DFT results

With hybrid DFT (HSE06), we obtain for Tl$_2$H$_2$I$_3$Br in #42 a calculated band gap of 2.62 eV.
Calculations on orthorhombic beryllium silicon nitride (+1.6% biaxial strain in the (001) plane, other dimensions held) with DD-RSH-CAM yield a calculated band gap of 7.65 eV.
Calculations on Pd$_7$Al in #225 (on the lattice of Ag7Al) with PBEsol+DMFT yield a calculated band gap of 0.00 eV.
Calculations on SrSiO3 in R-3 with LC-ωPBE+SOC yield a calculated band gap of 12.51 eV.
With DD-RSH-CAM, we obtain for LuCoH6 in R-3m (+2.25% biaxial strain in the (0001) plane) a calculated band gap of 3.16 eV.
Calculations on LaInF$_6$ in #225 with hybrid DFT (HSE06) yield a calculated band gap of 8.13 eV.
With hybrid DFT (HSE06), we obtain for Rh$_5$Cd in #123 (+2.4% uniaxial strain along [110]) a calculated band gap of 0.00 eV.
With WC, we obtain for Pb3SnS4 in C2/m (remark: doubtful: the gap is so narrow that the bands may be crossed or inverted) a calculated band gap of 0.04 eV.
Calculations on Na$_3$BiS$_4$ in #217 with r2SCAN+D3(BJ) yield a calculated band gap of 1.33 eV.
Calculations on CdHgZn$_2$Se$_4$ in #8 with B1WC yield a calculated band gap of 1.21 eV.
With hybrid DFT (HSE06), we obtain for SrBaSi in #131 a calculated band gap of 0.24 eV.
Calculations on Ca$_2$PtGaO$_6$ in #148 (at 4 GPa) with hybrid DFT (HSE06) yield a calculated band gap of 0.00 eV.
With hybrid DFT (HSE06), we obtain for chalcopyrite GaAs$_{0.5}$P$_{0.5}$ a calculated band gap of 1.99 eV. Measurements on GaAs0.5P0.5 (alloy, F-43m) find a band gap of 2.05 eV.
With sX-LDA, we obtain for In$_2$AlGaSe$_4$ in #1 a calculated band gap of 0.50 eV.
Calculations on Bi$_5$SbWO$_{12}$ in #1 with DD-PBE0 yield a calculated band gap of 3.41 eV.
Calculations on MgSiO3 post-perovskite in Cmcm with hybrid DFT (HSE06) yield a calculated band gap of 7.04 eV. Experiment gives MgSiO3 (enstatite, Pbca) a band gap of 8.8 eV (300 K, normal-incidence specular reflectance).
Calculations on Sn3GeO8 in P-4m2 (+2% biaxial strain in the (110) plane, other dimensions held) with DD-PBE0 yield a calculated band gap of 3.19 eV.
Calculations on GaAlNAs in #160 with hybrid DFT (HSE06) yield a calculated band gap of 0.00 eV.
With DFT (r2SCAN), we obtain for SrCaPt3Cu in R3m a calculated band gap of 0.00 eV.
With PBEsol+D3(BJ), we obtain for Mg$_4$CdZnO$_6$ in #10 a calculated band gap of 2.54 eV.
Calculations on germanium carbide (GeC) in #166 (-0.5% biaxial strain in the (0001) plane) with HSE12s yield a calculated band gap of 1.05 eV.
With DFT (PBEsol), we obtain for KSc$_2$NbO$_6$ in #146 (on the lattice of KLu2NbO6) a calculated band gap of 3.46 eV.
With hybrid DFT (HSE06), we obtain for In$_2$Ga$_2$AlAs$_5$ in #119 (+1.6% biaxial strain in the (001) plane, other dimensions held) a calculated band gap of 0.86 eV.
With DFT (r2SCAN), we obtain for Mn$_2$GaGe in #225 a calculated band gap of 0.00 eV.
Calculations on RbNaZn$_2$P$_2$ in #164 with PBEsol+D3 yield a calculated band gap of 1.10 eV.
Calculations on InSnCrF$_6$ in #143 with hybrid DFT (HSE06) yield a calculated band gap of 3.52 eV.
Calculations on HfPtSi in #186 with r2SCAN+rVV10 yield a calculated band gap of 0.00 eV.
With GW (G0W0 from HSE06), we obtain for AgCuGa$_2$Se$_4$ in #121 a calculated band gap of 0.92 eV.
With B3LYP, we obtain for Pb$_2$SnSSe$_2$ in #107 a calculated band gap of 1.01 eV.
With hybrid DFT (HSE06), we obtain for HfNb$_2$O$_7$ in #205 (on the lattice of HfV2O7) a calculated band gap of 5.52 eV.
With hybrid DFT (HSE06), we obtain for RbBiSTe in #160 a calculated band gap of 2.02 eV.
With hybrid DFT (HSE06), we obtain for SrAg2S2 in I4/mmm (on the lattice of BaAg2S2) a calculated band gap of 1.30 eV.